With PBEsol, we obtain for the Σ3 ATGB with boundary planes (55-7) and (-1-13) and tilt axis [1-10] in cubic rock-salt TiN (remark: not checked against measurements) a GBE (grain boundary energy) of 2.586 J/m^2.